According to WC+SOC, In₂Pb (No. 225) (remark: doubtful) has a density of states within about 0.2 eV of the Fermi level of 0.264 states/eV per atom.

According to PBEsol, Sn₂Te₃ (No. 166) has a volume of 30.8 Å³ per atom.

According to r2SCAN, SrBiFeNbO₆ (No. 146) (under biaxial strain of -0.75% in the (0001) plane) has a net moment of 0.40 μB per atom.

According to r²SCAN+SOC, ordered AlSe₀.₂S₀.₈ (No. 71) has a density of states within about 0.2 eV of the Fermi level of 0.396 states/eV per atom.

At the PET-MAD-S 1.6 (machine-learned potential) level, BeCdSe₂ (No. 122) shows an elastic constant C44 of 40.65 GPa, a Poisson's ratio (Hill average) of 0.286, a longitudinal speed of sound in a polycrystal of 4.399 km/s, a transverse speed of sound in a polycrystal of 2.410 km/s and an elastic Debye temperature of 284.9 K.

At the r2SCAN level, In₂GaAl₂Sb₅ (No. 119) shows a hole mass (harmonic mean over directions) of 0.108 m_e, a shear modulus (Hill average) of 27.69 GPa, a Young's modulus (Hill average) of 70.14 GPa, an elastic constant C11 of 92.75 GPa and an elastic constant C12 of 20.57 GPa.

At the HSE06 level, CrPd₅Cu₂ (No. 139) (remark: not the ground state; doubtful: the cell isn't fully relaxed) shows a net moment of 0.41 μB per atom.

According to r2SCAN, Ca₂PdAu₃In₂ (No. 156) (at p = 1 GPa) has a density of states within about 0.2 eV of the Fermi level of 0.452 states/eV per atom.

At the PBEsol level, Sr4Ag3Sn (Pmm2) (+3% biaxial strain in the (001) plane) shows a density of states within about 0.2 eV of the Fermi level of 0.716 states/eV per atom and a mean in-plane stress, positive in tension of 1.444 GPa.

According to PBEsol, Sr₂Mg₂ZnCu₃Si₄ (No. 8) has a density of states within about 0.4 eV of the Fermi level of 0.384 states/eV per atom, a shear modulus (Hill average) of 49.33 GPa, a Young's modulus (Hill average) of 120.7 GPa, a Poisson's ratio (Hill average) of 0.224, a longitudinal speed of sound in a polycrystal of 5.543 km/s and a transverse speed of sound in a polycrystal of 3.308 km/s.

According to TASK, Ca3Ga2O6 (I4/mmm) (-1% uniaxial strain along [100]) has an onset of strong absorption (10 per μm) of 6.016 eV, a reflectance at 589 nm of 8.169 %, a refractive index at 589 nm of 1.800, an extinction coefficient at 589 nm of 0.000, a refractive index at 193 nm of 2.064 and an extinction coefficient at 193 nm of 0.186.

At the PET-OMat-S (machine-learned potential) level, Ru6PtNi2 (P-3m1) shows an elastic constant C44 of 109.3 GPa, a Poisson's ratio (Hill average) of 0.280, a longitudinal speed of sound in a polycrystal of 5.820 km/s, a transverse speed of sound in a polycrystal of 3.216 km/s and an elastic Debye temperature of 448.1 K.

According to r2SCAN, Sn₄PbSe₅ (No. 87) ([100] axis strained uniaxially by +2.4%) has a volume of 28.2 Å³ per atom.

At the r²SCAN-L level, Nb₈Ti (No. 139) (under biaxial strain of -3.6% in the (100) plane) shows a density of states within about 0.2 eV of the Fermi level of 1.527 states/eV per atom.

According to PBEsol, post-perovskite MgGeO3 (Cmcm) (+1% biaxial strain in the (001) plane) has a mean electron mass of 0.27 electron masses.

According to HSE06, Ni2Al3 (I4/mmm) has a density of states within about 0.2 eV of the Fermi level of 0.186 states/eV per atom.